Q: What does r2SCAN+rVV10 give for tetragonal (P42/nmc) HfO₂ co-doped with Y on 12.5% and Si on 6.25% of the cation sites, with compensating vacancies on 3.12% of the O sites (zero pressure, one Hf₂₆Y₄Si₂O₆₂ SQS)?
A: The average Bader charge of Y is 2.26 e, the average Bader charge of Hf is 2.73 e, the average Bader charge of Si is 3.31 e and the average Bader charge of O is -1.40 e.

Task: estimate the r2SCAN+rVV10 result for tetragonal (P42/nmc) Hf0.5Zr0.5O2 with Y on 6.25% of the cation sites and compensating vacancies on 1.56% of the O sites (clamped to the polar phase's (111) plane at -2% biaxial strain, in its own lowest orientation, one quasi-random Hf15Zr15Y2O63 cell) (remark: the tetragonal cell is distorted, and is tetragonal only on average).
Answer: average Bader charge of Y 2.26 e, average Bader charge of Hf 2.73 e, average Bader charge of Zr 2.69 e and average Bader charge of O -1.36 e

Task: estimate the r2SCAN+rVV10 result for yttrium and niobium co-doped ZrO₂, antipolar orthorhombic phase (Pbca), at 6.25% and 6.25% of cation sites, respectively (in-plane lattice fixed to the polar phase's (001) plane at 0% biaxial strain, most stable orientation of this phase, one Zr₂₈Y₂Nb₂O₆₄ special quasirandom structure).
Answer: average Bader charge of Y 2.25 e, average Bader charge of Zr 2.69 e, average Bader charge of Nb 2.88 e and average Bader charge of O -1.34 e

Task: estimate the r2SCAN+rVV10 result for (Y, Ta) co-doped monoclinic Hf₀.₅Zr₀.₅O₂ (P21/c) with 3.12% Y and 3.12% Ta on the cation sites (zero pressure, one Hf₁₅Zr₁₅YTaO₆₄ SQS).
Answer: average Bader charge of Y 2.24 e, average Bader charge of Hf 2.72 e, average Bader charge of Zr 2.68 e, average Bader charge of Ta 3.04 e and average Bader charge of O -1.35 e

Q: What does r2SCAN+rVV10 give for ZrO₂ in the tetragonal P42/nmc structure with Y replacing 6.25% of the cations, charge-balanced by vacancies on 1.56% of the O sites (in-plane lattice fixed to the polar phase's (111) plane at +1% biaxial strain, most stable orientation of this phase, one Zr₃₀Y₂O₆₃ special quasirandom structure)?
A: The average Bader charge of Y is 2.26 e, the average Bader charge of Zr is 2.69 e and the average Bader charge of O is -1.35 e.

Task: estimate the r2SCAN+rVV10 result for Y,F-codoped polar orthorhombic ZrO₂ (Pca2₁) with Y on 3.12% of cation sites and F on 1.56% of anion sites (zero pressure, one Zr₃₁YO₆₃F SQS).
Answer: average Bader charge of Y 2.26 e, average Bader charge of Zr 2.69 e, average Bader charge of O -1.35 e and average Bader charge of F -0.82 e

Task: estimate the r2SCAN+rVV10 result for monoclinic (P21/c) HfO2 with Y on 6.25% of the cation sites and Ta on 6.25% of the cation sites (clamped to the polar phase's (001) plane at +2% biaxial strain, in its own lowest orientation, one quasi-random Hf28Y2Ta2O64 cell).
Answer: average Bader charge of Y 2.24 e, average Bader charge of Hf 2.72 e, average Bader charge of Ta 3.04 e and average Bader charge of O -1.36 e

Q: What does r2SCAN+rVV10 give for Y-doped polar orthorhombic HfO₂ (Pca2₁) with Y on 12.5% of cation sites and charge-compensating vacancies on 3.12% of O sites ((001)-oriented film at 0% biaxial strain, single Hf₂₈Y₄O₆₂ special quasirandom structure)?
A: The average Bader charge of Y is 2.25 e, the average Bader charge of Hf is 2.72 e and the average Bader charge of O is -1.37 e.

Task: estimate the r2SCAN+rVV10 result for Y-doped m-HfO₂ (P21/c), 18.8 cat% Y, with 4.69% compensating O vacancies (zero pressure, one Hf₂₆Y₆O₆₁ SQS).
Answer: average Bader charge of Y 2.24 e, average Bader charge of Hf 2.71 e and average Bader charge of O -1.38 e

Q: What does r2SCAN+rVV10 give for polar orthorhombic Hf₀.₅Zr₀.₅O₂ (space group Pca2_1) with 12.5% of the cations replaced by Y and 12.5% by Ta (zero pressure, one Hf₁₂Zr₁₂Y₄Ta₄O₆₄ SQS)?
A: The average Bader charge of Y is 2.25 e, the average Bader charge of Hf is 2.73 e, the average Bader charge of Zr is 2.69 e, the average Bader charge of Ta is 3.03 e and the average Bader charge of O is -1.35 e.

Q: What does r2SCAN+rVV10 give for wurtzite AlN with Y on 25% of the cation sites, with the dopants filling adjacent basal planes in turn (stress-free, Al36Y12N48 cell)?
A: The average Bader charge of Y is 1.84 e, the average Bader charge of Al is 2.49 e and the average Bader charge of N is -2.32 e.

Q: What does r2SCAN+rVV10 give for (Y, Nb) co-doped monoclinic HfO₂ (P21/c) with 6.25% Y and 6.25% Nb on the cation sites (in-plane lattice fixed to the polar phase's (001) plane at -2% biaxial strain, most stable orientation of this phase, one Hf₂₈Y₂Nb₂O₆₄ special quasirandom structure)?
A: The average Bader charge of Y is 2.23 e, the average Bader charge of Hf is 2.71 e, the average Bader charge of Nb is 2.88 e and the average Bader charge of O is -1.35 e.

Task: estimate the r2SCAN+rVV10 result for tetragonal (P42/nmc) HfO₂ co-doped with Y on 12.5% and Ce on 6.25% of the cation sites, with compensating vacancies on 3.12% of the O sites (zero pressure, one Hf₂₆Y₄Ce₂O₆₂ SQS) (remark: the tetragonal cell is distorted, and is tetragonal only on average).
Answer: average Bader charge of Y 2.25 e, average Bader charge of Hf 2.73 e, average Bader charge of Ce 2.41 e and average Bader charge of O -1.37 e

Task: estimate the r2SCAN+rVV10 result for monoclinic (P21/c) HfO₂ with Y on 3.12% of cation sites and F on 1.56% of anion sites (zero pressure, one Hf₃₁YO₆₃F SQS).
Answer: average Bader charge of Y 2.25 e, average Bader charge of Hf 2.72 e, average Bader charge of O -1.36 e and average Bader charge of F -0.81 e

Q: What does r2SCAN+rVV10 give for Y-doped m-ZrO₂ (P21/c), 18.8 cat% Y, with 4.69% compensating O vacancies (zero pressure, one Zr₂₆Y₆O₆₁ SQS)?
A: The average Bader charge of Y is 2.24 e, the average Bader charge of Zr is 2.67 e and the average Bader charge of O is -1.36 e.

Q: What does r2SCAN+rVV10 give for antipolar orthorhombic Pbca ZrO₂ with an yttrium cation fraction of 6.25% and a compensating oxygen-vacancy concentration of 1.56% of O sites (zero pressure, one Zr₃₀Y₂O₆₃ SQS)?
A: The average Bader charge of Y is 2.23 e, the average Bader charge of Zr is 2.69 e and the average Bader charge of O is -1.35 e.

Task: estimate the r2SCAN+rVV10 result for Y-doped polar orthorhombic HfO₂ (Pca2₁) with Y on 6.25% of cation sites and charge-compensating vacancies on 1.56% of O sites ((111)-oriented film at +2% biaxial strain, single Hf₃₀Y₂O₆₃ special quasirandom structure).
Answer: average Bader charge of Y 2.24 e, average Bader charge of Hf 2.73 e and average Bader charge of O -1.37 e

Q: What does r2SCAN+rVV10 give for Y-doped polar orthorhombic ZrO₂ (Pca2₁) with Y on 12.5% of cation sites and charge-compensating vacancies on 3.12% of O sites ((001)-oriented film at +2% biaxial strain, single Zr₂₈Y₄O₆₂ special quasirandom structure) (remark: a more distorted form of the stress-free polar phase is lower)?
A: The average Bader charge of Y is 2.26 e, the average Bader charge of Zr is 2.68 e and the average Bader charge of O is -1.36 e.

Task: estimate the r2SCAN+rVV10 result for tetragonal (P42/nmc) ZrO₂ co-doped with 12.5 at.% Y and 12.5 at.% Ta (cation basis) (zero pressure, one Zr₂₄Y₄Ta₄O₆₄ SQS).
Answer: average Bader charge of Y 2.27 e, average Bader charge of Zr 2.70 e, average Bader charge of Ta 3.00 e and average Bader charge of O -1.34 e

Q: What does r2SCAN+rVV10 give for tetragonal (P42/nmc) ZrO₂ co-doped with Y on 12.5% and Ti on 6.25% of the cation sites, with compensating vacancies on 3.12% of the O sites (zero pressure, one Zr₂₆Y₄Ti₂O₆₂ SQS)?
A: The average Bader charge of Y is 2.26 e, the average Bader charge of Zr is 2.69 e, the average Bader charge of Ti is 2.33 e and the average Bader charge of O is -1.35 e.

Q: What does r2SCAN+rVV10 give for antipolar orthorhombic Hf₀.₅Zr₀.₅O₂ (space group Pbca) in which yttrium and gallium substitute for 3.12% and 3.12% of the cations, respectively, and 1.56% of the oxygen sites are left empty to compensate (zero pressure, one Hf₁₅Zr₁₅YGaO₆₃ SQS)?
A: The average Bader charge of Y is 2.25 e, the average Bader charge of Hf is 2.73 e, the average Bader charge of Zr is 2.68 e, the average Bader charge of Ga is 2.00 e and the average Bader charge of O is -1.36 e.

Task: estimate the r2SCAN+rVV10 result for polar orthorhombic ZrO₂ (space group Pca2_1) with 3.12% of the cations replaced by Y and 3.12% by Ta (zero pressure, one Zr₃₀YTaO₆₄ SQS).
Answer: average Bader charge of Y 2.25 e, average Bader charge of Zr 2.69 e, average Bader charge of Ta 3.04 e and average Bader charge of O -1.34 e

Task: estimate the r2SCAN+rVV10 result for monoclinic (P21/c) ZrO2 with Y on 3.12% of the cation sites and Nb on 3.12% of the cation sites (stress-free, one quasi-random Zr30YNbO64 cell).
Answer: average Bader charge of Y 2.24 e, average Bader charge of Zr 2.68 e, average Bader charge of Nb 2.87 e and average Bader charge of O -1.34 e

Q: What does r2SCAN+rVV10 give for tetragonal (P42/nmc) HfO₂ co-doped with Y on 6.25% and Ce on 3.12% of the cation sites, with compensating vacancies on 1.56% of the O sites (zero pressure, one Hf₂₉Y₂CeO₆₃ SQS)?
A: The average Bader charge of Y is 2.26 e, the average Bader charge of Hf is 2.73 e, the average Bader charge of Ce is 2.42 e and the average Bader charge of O is -1.37 e.

Task: estimate the r2SCAN+rVV10 result for polar orthorhombic ZrO₂ (space group Pca2_1) with 6.25% of the cations replaced by Y and 6.25% by Ta ((001)-oriented film at 0% biaxial strain, single Zr₂₈Y₂Ta₂O₆₄ special quasirandom structure).
Answer: average Bader charge of Y 2.25 e, average Bader charge of Zr 2.69 e, average Bader charge of Ta 3.04 e and average Bader charge of O -1.34 e

Task: estimate the r2SCAN+rVV10 result for tetragonal (P42/nmc) ZrO₂ co-doped with 9.38 at.% Y and 9.38 at.% V (cation basis) (zero pressure, one Zr₂₆Y₃V₃O₆₄ SQS).
Answer: average Bader charge of Y 2.26 e, average Bader charge of Zr 2.69 e, average Bader charge of V 2.32 e and average Bader charge of O -1.31 e

Task: estimate the r2SCAN+rVV10 result for Y,Ce-codoped m-ZrO₂ (P21/c), 6.25% Y and 3.12% Ce per cation site, compensating V_O on 1.56% of O sites (zero pressure, one Zr₂₉Y₂CeO₆₃ SQS).
Answer: average Bader charge of Y 2.24 e, average Bader charge of Zr 2.68 e, average Bader charge of Ce 2.38 e and average Bader charge of O -1.34 e

Task: estimate the r2SCAN+rVV10 result for orthorhombic Pca2_1 Hf₀.₅Zr₀.₅O₂ with Y and Ti on 12.5% and 6.25% of the cation sites and compensating V_O on 3.12% of the O sites (zero pressure, one Hf₁₃Zr₁₃Y₄Ti₂O₆₂ SQS).
Answer: average Bader charge of Y 2.25 e, average Bader charge of Hf 2.72 e, average Bader charge of Zr 2.68 e, average Bader charge of Ti 2.33 e and average Bader charge of O -1.35 e

Task: estimate the r2SCAN+rVV10 result for Y-doped polar orthorhombic HfO₂ (Pca2₁) with Y on 6.25% of cation sites and charge-compensating vacancies on 1.56% of O sites (zero pressure, one Hf₃₀Y₂O₆₃ SQS).
Answer: average Bader charge of Y 2.24 e, average Bader charge of Hf 2.73 e and average Bader charge of O -1.37 e

Q: What does r2SCAN+rVV10 give for orthorhombic Pca2_1 ZrO₂ with Y and Ti on 6.25% and 3.12% of the cation sites and compensating V_O on 1.56% of the O sites (zero pressure, one Zr₂₉Y₂TiO₆₃ SQS)?
A: The average Bader charge of Y is 2.25 e, the average Bader charge of Zr is 2.69 e, the average Bader charge of Ti is 2.32 e and the average Bader charge of O is -1.35 e.

Q: What does r2SCAN+rVV10 give for (Y, Mo) co-doped monoclinic ZrO₂ (P21/c) with 12.5% Y and 6.25% Mo on the cation sites (zero pressure, one Zr₂₆Y₄Mo₂O₆₄ SQS)?
A: The average Bader charge of Y is 2.24 e, the average Bader charge of Zr is 2.68 e, the average Bader charge of Mo is 2.84 e and the average Bader charge of O is -1.32 e.

Task: estimate the r2SCAN+rVV10 result for Y,Ga-codoped m-Hf₀.₅Zr₀.₅O₂ (P21/c), 6.25% Y and 6.25% Ga per cation site, compensating V_O on 3.12% of O sites (zero pressure, one Hf₁₄Zr₁₄Y₂Ga₂O₆₂ SQS).
Answer: average Bader charge of Y 2.25 e, average Bader charge of Hf 2.71 e, average Bader charge of Zr 2.68 e, average Bader charge of Ga 1.99 e and average Bader charge of O -1.35 e